First-principles data

Task: estimate the DFT-r2SCAN result for Ni3Pt2Ga10 [R-3m].
Answer: magnetization M 0.00 μB/atom